Calculated properties

Within LDA, Ti2TaMoAl12 (space group #123) (shear strain of +4.5% between the [110] and [001] directions) is found to have an average DOS within approximately ±0.4 eV of the Fermi level of 0.358 states/eV per atom.
Si8GeCSn6 (space group Cm) (+2.4% uniaxial strain along [001]) was studied in PBEsol, where its average DOS within approximately ±0.4 eV of the Fermi level equals 0.219 states/eV per atom.
Cs4V2S5 (space group #8) ((010) plane strained biaxially by -2.4%, remaining dimensions unchanged) was studied in PBEsol (remark: doubtful), where its average DOS within approximately ±0.4 eV of the Fermi level equals 0.360 states/eV per atom and its spin polarisation near the Fermi level equals 90.56 %.
WCoSi (space group #38) (+0.8% uniaxial strain parallel to [010]) was studied in rSCAN, where its average DOS within approximately ±0.4 eV of the Fermi level equals 0.555 states/eV per atom.
Within LDA, AlVAs2I2 (space group Amm2) (+3% uniaxial strain along [100]) is found to have an average DOS within approximately ±0.4 eV of the Fermi level of 0.616 states/eV per atom and a largest local spin magnetic moment μ_spin of 2.139 Bohr magnetons.
Within SCAN, Pd4Au3Ag2In3 (space group #164) (at a pressure of 12 GPa) is found to have an average DOS within approximately ±0.4 eV of the Fermi level of 0.305 states/eV per atom.
Within PBEsol, Si6CGe5 (space group #156) (ε_biax = +3% in the (0001) plane) is found to have an average DOS within approximately ±0.4 eV of the Fermi level of 0.091 states/eV per atom and an average in-plane normal stress (+ tensile, − compressive) of 5.269 GPa.
Within LDA, MoVSe4 (space group Pc) (on the lattice of ZrVSe4) is found to have an average DOS within approximately ±0.4 eV of the Fermi level of 0.803 states/eV per atom, a spin polarisation near the Fermi level of 27.78 % and a largest local spin magnetic moment μ_spin of 1.550 Bohr magnetons.
TaNbC2 (space group P-6) (at 5 GPa) was studied in PBE, where its average DOS within approximately ±0.4 eV of the Fermi level equals 0.528 states/eV per atom.
Within WC, PbGe5 (space group #12) (+3% axial strain along [100] at fixed cross-section) is found to have an average DOS within approximately ±0.4 eV of the Fermi level of 0.207 states/eV per atom and a longitudinal stress in uniaxial tension (+) or compression (−) of 2.736 GPa.
Within PBEsol, MoTi4V2N7 (space group #160) (at the lattice parameters of ZrTi4V2N7) is found to have an average DOS within approximately ±0.4 eV of the Fermi level of 0.560 states/eV per atom.
Within PBE, Nb4AlC3 (space group #194) (at a pressure of 8 GPa) is found to have an average DOS within approximately ±0.4 eV of the Fermi level of 0.292 states/eV per atom.
Pb2SnHgTe4 (space group #99) was studied in r2SCAN (remark: doubtful), where its average DOS within approximately ±0.4 eV of the Fermi level equals 0.211 states/eV per atom.
Within PW91, NbSi3C2Ge2 (space group P3m1) (at 2 GPa) is found to have an average DOS within approximately ±0.4 eV of the Fermi level of 0.376 states/eV per atom.
Within PBEsol, NbTi3Ge4Si4 (space group #5) is found to have an average DOS within approximately ±0.4 eV of the Fermi level of 0.307 states/eV per atom.
AuInSn (space group #38) (+2% axial strain along [001] at fixed cross-section) was studied in LDA, where its average DOS within approximately ±0.4 eV of the Fermi level equals 0.401 states/eV per atom.
TiTaWVC2 (space group #6) was studied in optB88-vdW, where its average DOS within approximately ±0.4 eV of the Fermi level equals 0.482 states/eV per atom.
Within r2SCAN, TaCr5N6 (space group #187) is found to have an average DOS within approximately ±0.4 eV of the Fermi level of 0.671 states/eV per atom.
NbMoSi4 (space group #67) was studied in LDA, where its average DOS within approximately ±0.4 eV of the Fermi level equals 0.279 states/eV per atom.
ordered Ta0.25Nb0.75O2 (space group #47) was studied in PBEsol, where its average DOS within approximately ±0.4 eV of the Fermi level equals 0.468 states/eV per atom.
CsGa7 (space group #166) (+2% uniaxial strain parallel to [0001]) was studied in r2SCAN+D3(BJ), where its average DOS within approximately ±0.4 eV of the Fermi level equals 0.194 states/eV per atom.
Within WC, HfW3Ge2Si6 (space group #8) is found to have an average DOS within approximately ±0.4 eV of the Fermi level of 0.250 states/eV per atom.
Within PBE, Nb2HfN3 (space group #12) is found to have an average DOS within approximately ±0.4 eV of the Fermi level of 0.362 states/eV per atom.
ZrCo6Ge6 (space group P6/mmm) (+1.6% biaxial strain in the (11-20) plane) was studied in LDA, where its average DOS within approximately ±0.4 eV of the Fermi level equals 0.761 states/eV per atom, its total energy per atom referenced to zero strain equals 8.524 meV per atom and its average in-plane normal stress (+ tensile, − compressive) equals 6.639 GPa.
CSi5 (space group #187) (ε_biax = +0.5% in the (0001) plane) was studied in PBEsol, where its average DOS within approximately ±0.4 eV of the Fermi level equals 0.150 states/eV per atom, its total energy per atom referenced to zero strain equals 0.507 meV per atom and its average in-plane normal stress (+ tensile, − compressive) equals 1.018 GPa.
Within PBE+D3(BJ), ordered NbS1.5Se0.5 (space group #187) (remark: doubtful) is found to have an average DOS within approximately ±0.4 eV of the Fermi level of 0.697 states/eV per atom.
SnSi11 (space group #156) (ε_biax = -2.25% in the (0001) plane) was studied in LDA, where its average DOS within approximately ±0.4 eV of the Fermi level equals 0.090 states/eV per atom.
Within PBE, SbNb2BiO10 (space group #6) (remark: doubtful) is found to have an average DOS within approximately ±0.4 eV of the Fermi level of 0.254 states/eV per atom.
CuO2 (space group #227) (at a pressure of 2 GPa) was studied in PBE+U, where its average DOS within approximately ±0.4 eV of the Fermi level equals 0.748 states/eV per atom, its spin polarisation near the Fermi level equals 76.66 % and its largest local spin magnetic moment μ_spin equals 0.473 Bohr magnetons.
Within PBEsol, MnB2 (space group #191) is found to have an average DOS within approximately ±0.4 eV of the Fermi level of 0.260 states/eV per atom and a largest local spin magnetic moment μ_spin of 2.110 Bohr magnetons. Measurements on it find an ordered moment of 2.6 μB (for Mn, 77 K).
Ta3W3C5 (space group #8) was studied in vdW-DF2, where its average DOS within approximately ±0.4 eV of the Fermi level equals 0.393 states/eV per atom.
Sn3Ti3P8 (space group #174) (at a pressure of 1 GPa) was studied in PBE, where its average DOS within approximately ±0.4 eV of the Fermi level equals 0.316 states/eV per atom.